1. Cu3PSe4 (space group I-42m), interstitial H: HSE (−1/+1) charge transition level above the VBM 0.48 eV, (−1/+1) charge transition level below the CBM 0.47 eV
2. ZB gallium(III) arsenide, Se_As-Ga_As complex: r²SCAN (remark: at or just beyond a band edge in HSE06) (+1/+2) charge transition level above the VBM -0.21 eV
3. rutile SnO2 (space group P42/mnm), interstitial B: r2SCAN with HSE06 band edges (remark: further charges may be stable) (+1/+2) charge transition level above the VBM 2.74 eV, (0/+1) charge transition level above the VBM 2.81 eV
4. Y₆MoO₁₂ (space group R-3), Moᵢ: r2SCAN with HSE06 band edges (remark: further charges may be stable) (+2/+3) charge transition level above the VBM 2.70 eV, (+2/+3) charge transition level below the CBM 0.95 eV
5. magnesium chromate (space group Cmcm), Fe_Mg: r2SCAN with HSE06 band edges (remark: further charges may be stable) (+1/+2) charge transition level above the VBM 0.23 eV
6. Bi₃SbO₇ (space group P-1), W_Sb, site 1a at 0 0 0: r2SCAN with HSE06 band edges (0/+1) charge transition level above the VBM 2.62 eV, (0/+1) charge transition level below the CBM 0.91 eV
7. silver permanganate (space group P2₁/c), Mo_Mn: r2SCAN with HSE06 band edges (−1/0) charge transition level above the VBM 0.17 eV, (−1/0) charge transition level below the CBM 1.27 eV
8. Na3AsS3 (space group P213), Gd on Na's site, site 4a at 0.82 0.82 0.82: r2SCAN with HSE06 band edges (remark: further charges may be stable; 4f levels left out) (+1/+2) charge transition level above the VBM 1.83 eV, (+1/+2) charge transition level below the CBM 1.60 eV
9. Ca₂CuZn₂P₃ (space group P6₃/mmc), O_P, site 4f at 1/3 2/3 0.07: HSE (remark: further charges may be stable) (−1/+1) charge transition level above the VBM 0.08 eV, (−1/+1) charge transition level below the CBM 0.81 eV
10. Ba₂Si₅N₈ (space group Pmn2₁), Tb_Ba, site 2a at 0 0.14 0.37: r2SCAN with HSE06 band edges (remark: further charges may be stable; 4f levels left out) (0/+1) charge transition level above the VBM 3.83 eV, (0/+1) charge transition level below the CBM 0.30 eV, (−1/0) charge transition level above the VBM 3.85 eV, (−1/0) charge transition level below the CBM 0.28 eV
11. PrErH₂Cl₄ (space group P-6m2), Zr_Pr: r2SCAN+rVV10 with HSE06 band edges (remark: 4f levels left out) (−1/0) charge transition level above the VBM 4.62 eV, (−1/0) charge transition level below the CBM 0.38 eV
12. theta-aluminum oxide, v_O-v_O complex: r²SCAN (0/+2) charge transition level above the VBM 2.56 eV, (−1/0) charge transition level above the VBM 5.47 eV